{"compound": "CoBa3O5", "space_group": "I4/mcm, No. 140", "method": "r²SCAN+U", "shear modulus [GPa]": 38, "Young's modulus [GPa]": 99}